At the PBE+U level, Na2VOF5 in P3_1 shows a highest spin moment of any atom of 0.000 Bohr magnetons.
According to PBE0, YBi2FeO6 in R3 has a highest spin moment of any atom of 4.204 Bohr magnetons.
At the r²SCAN level, Na3SbFe2O6 in C2/m shows a highest spin moment of any atom of 3.640 Bohr magnetons.
At the PBE+U level, TlCrVO5 in Pmn2_1 shows a highest spin moment of any atom of 2.080 Bohr magnetons.
According to LDA+U, EuMg2Sb2 in P-3m1 (under 6 GPa) has a highest spin moment of any atom of 6.750 Bohr magnetons.
According to GGA-PBE, PtNiSi3 in Pnma has a highest spin moment of any atom of 0.000 Bohr magnetons.
According to PBE+U, Cs2VO3F in Pnma has a highest spin moment of any atom of 0.000 Bohr magnetons.
At the GGA-PBE level, Mo3MnC3 in Cmcm shows a highest spin moment of any atom of 1.620 Bohr magnetons.
According to r²SCAN, SrCa2Cr2O7 in Cmcm has a highest spin moment of any atom of 1.950 Bohr magnetons.
According to r2SCANh, ZnCdCu2F8 in I422 has a highest spin moment of any atom of 0.804 Bohr magnetons.
According to r²SCAN, Ca2TiVO6 in P4/mmm (under 6 GPa) (remark: doubtful) has a highest spin moment of any atom of 0.721 Bohr magnetons.
Measurements on unstrained MnF2 (rutile, P42/mnm) find an ordered moment of 5 μB (for Mn). At the GGA-PBEsol level, rutile MnF2 (+3.6% biaxial strain parallel to (001)) (remark: not the ground state) shows a highest spin moment of any atom of 4.481 Bohr magnetons, a strain energy per atom of 10.78 meV atom⁻¹ and an average in-plane normal stress (+ tensile, − compressive) of 3.676 GPa.
According to GGA-PBE, Zr5FeSb3 in P6_3/mcm has a highest spin moment of any atom of 1.600 Bohr magnetons.
At the PBE+U level, Gd3Co3C in Fd-3m shows a highest spin moment of any atom of 7.040 Bohr magnetons.
According to r²SCAN, zircon-type TmVO4 has a highest spin moment of any atom of 1.912 Bohr magnetons.
According to PBE+U, TiBiFe2O6 in R3 (remark: not the ground state) has a highest spin moment of any atom of 4.138 Bohr magnetons.
According to PBE+U, Zn2V2CrO8 in Cmce has a highest spin moment of any atom of 3.060 Bohr magnetons.
At the GGA-PBEsol level, Sr2HfMnO6 in P4/mmm (remark: not the ground state) shows a highest spin moment of any atom of 2.802 Bohr magnetons.
According to r²SCAN, Mn6SnBi in P-6m2 (-3% biaxial strain parallel to (11-20)) has a highest spin moment of any atom of 2.592 Bohr magnetons.
According to r²SCAN, K5TlV2O7 in Pc has a highest spin moment of any atom of 1.010 Bohr magnetons.
According to HSEsol, RuScAl2O6 in R3 has a highest spin moment of any atom of 0.641 Bohr magnetons.
According to PBE+U, BiMn5Ni2O12 in Cm has a highest spin moment of any atom of 3.950 Bohr magnetons.
At the r²SCAN level, Lu2Y3V2O12 in C2/m shows a highest spin moment of any atom of 0.520 Bohr magnetons.
According to r²SCAN, CrSnNbO6 in R3 has a highest spin moment of any atom of 1.140 Bohr magnetons.
At the r²SCAN level, NaCaVF6 in P-31c shows a highest spin moment of any atom of 1.850 Bohr magnetons.
According to PBE0, ScLaBiFeO6 in R3 (remark: not the ground state) has a highest spin moment of any atom of 3.981 Bohr magnetons.
According to GGA-PBE, Mn2Nb4Si5 in Ibam has a highest spin moment of any atom of 2.080 Bohr magnetons.
At the GGA-PBE level, V6Pd7Zn8Al8 in Fm-3m shows a highest spin moment of any atom of 0.010 Bohr magnetons.
Experimentally, Fe (fcc, Fm-3m) has an ordered moment of 0.7 μB (for Fe, metastable fcc phase). According to PW91, Fe in Fm-3m (remark: doubtful) has a highest spin moment of any atom of 0.526 Bohr magnetons.
At the PBE+D3(BJ) level, GdOBr in P4/nmm (-3% biaxial strain in the (001) plane) shows a highest spin moment of any atom of 6.768 Bohr magnetons, a strain energy per atom of 16.16 meV atom⁻¹ and an average in-plane normal stress (+ tensile, − compressive) of -4.491 GPa.
According to PBE+U, VZr2F11 in Ibam has a highest spin moment of any atom of 1.890 Bohr magnetons.
According to GGA-PBE, Ta3Co3Ge2Si in P2_1/m has a highest spin moment of any atom of 0.000 Bohr magnetons.